Computed values

Task: estimate the PBEsol result for Pt2CuAl5 [Pm].
Answer: avg. NN distance at the Pt site (13 neighbors) 2.800 Å

Q: What does r²SCAN give for RuPtGeSi [P21]?
A: The avg. NN distance at the Pt site (13 neighbors) is 2.771 Å.